Simulation summary

According to r2SCAN, MoTiHf2C4 (C2/m) (-1.5% strain along [010], no Poisson relaxation) has a DOS near E_F (about ±0.2 eV) of 0.330 states/eV per atom, a strain-induced change in total energy of 4.523 meV/atom and a σ_uniaxial (tensile > 0) of -8.572 GPa.
According to LDA, L12 InAg3 has a DOS near E_F (about ±0.2 eV) of 0.284 states/eV per atom and an average Fermi velocity of 12.51 10⁵ m/s.